{"formula": "Mo(110) slab, initially bare, with N surface coverage of 14.3 atoms per square nanometre", "case": "removal of one surface atom as Mo(g), surface area of 0.84 nm² per cell", "xc": "rev-vdW-DF2//r2SCAN+rVV10", "remark": "not checked against measurements; a rebuilt layer, which a real surface needn't reach; an upper bound", "ΔE_removal at the most favorable site found, with any ligands drawn from the surface [eV]": 7.39}
{"formula": "(0001) surface of β-Si3N4 bearing 6.0 NH2 and 6.0 NH per nm², after 4.0 NH2 per nm² were replaced by F", "case": "removal of one surface atom as SiF4(g), surface area of 1.50 nm² per cell", "xc": "RPBE//r2SCAN+rVV10", "remark": "not checked against measurements; an upper bound", "ΔE_removal at the most favorable site found, with any ligands drawn from the surface [eV]": 10.17}
{"formula": "silicon (111) surface, fully chlorine-terminated with one Cl per top Si atom, after adsorbing 5.2 Cl per nm²", "case": "removal of one surface atom as SiCl2(g), surface area of 1.15 nm² per cell", "xc": "RPBE//r2SCAN+rVV10", "remark": "not checked against measurements; a rebuilt layer, which a real surface needn't reach; an upper bound", "ΔE_removal at the most favorable site found, with any ligands drawn from the surface [eV]": 1.55}
{"formula": "initially bare α-Al2O3(0001), after adsorbing 5.1 HBr per nm²", "case": "removal of one surface atom as H2O(g), 1.37 nm² cell", "xc": "r2SCAN+rVV10", "remark": "not checked against measurements; an upper bound", "ΔE_removal at the most favorable site found, with any ligands drawn from the surface [eV]": 2.73}